{"compound": "monoclinic Si2(CN2)N2", "space_group": "C2", "method": "r2SCAN+rVV10", "formation energy [eV per atom]": -0.81}
{"compound": "rhombohedral GeTe", "method": "HSEsol", "computed least direct gap [eV]": 0.89, "density [g/cm³]": 6.27, "measured": "density 6.2 g/cm³ (rhombohedral, low-temperature, experimental density)"}